LiAgAu₂ in #22 by DFT-PBEsol => density of electronic states g(E) within roughly 0.4 eV on either side of the Fermi level 0.247 states/eV per atom
TaC in #186, B_C (site 1 of 2), substituted fraction x = 1/16 by DFT-PBEsol => density of electronic states g(E) within roughly 0.4 eV on either side of the Fermi level 0.360 states/eV per atom
CePd₂Si₂ in #139, Al_Si, biaxial ε∥ = -1.6% on (001), doping level 1/10 by DFT-r2SCAN (remark: doubtful) => total magnetic moment per cell 3.472 Bohr magnetons
delafossite PdCoO2 in R-3m, (11-20) surface, 7.0 Å film by DFT (LDA) => density of electronic states g(E) within roughly 0.2 eV on either side of the Fermi level 0.631 states/eV per atom
GaVC₂(112̄0) in #160, film 9.8 angstroms in thickness by optB86b-vdW (remark: doubtful: it includes the strain energy of another functional's geometry) => γ_surf 2.11 J m-2
Co₄Pt₃Pd in #65 by EAM (force field) => bulk modulus K 228 GPa
TiTaRuCo in P4mm, (110) surface, 6.5 Å film by DFT-PBE => γ_surf 2.14 J m-2
ordered Sn₀.₅Ge₀.₂₅Si₀.₂₅O₂ in #65, V_Sn⁰, 24-atom supercell by revPBE (remark: doubtful: the moment doesn't fit the electron count, so bands are partly filled on this k-mesh) => total magnetic moment per cell 1.075 Bohr magnetons, maximum atom-resolved spin moment 0.198 Bohr magnetons
NaLiAl2S4 in P3m1, (11-20) surface, 9.6 Å film by HSE06@PBE => ionization energy 6.54 eV
ordered W₀.₂₅Mo₀.₇₅Se₀.₅Te₁.₅, W_Te⁰ (site 5 of 6) in a sheet, 24-atom supercell by rVV10 => vertical distance between the top and bottom atoms 10.91 Å, average outward displacement of the defect's nearest neighbors -0.034 Å, largest host-atom relaxation distance 0.175 Å
TaMoS₄ in #187 by PBE+D3(BJ) => bulk modulus K 60 GPa
LiHg₃ in #194, Ag_Li, biaxial ε∥ = +1.2% on (0001), doping level 1/6 by DFT-PBEsol => density of electronic states g(E) within roughly 0.4 eV on either side of the Fermi level 0.276 states/eV per atom
Li₃InCo₂O₆ in #12 by DFT-PBEsol => enthalpy of formation -1.60 eV per atom
ordered Cs₀.₇₅K₀.₂₅ in #225 by DFT-r2SCAN => V/N 107.8 Å³/atom
HfSeTe in #156, 2D slab, thickness of 2 layers by DFT (LDA) (remark: doubtful) => workfunction 5.11 eV
ZnSiSb₂ in #160 by DFT-r2SCAN => density of electronic states g(E) within roughly 0.4 eV on either side of the Fermi level 0.188 states/eV per atom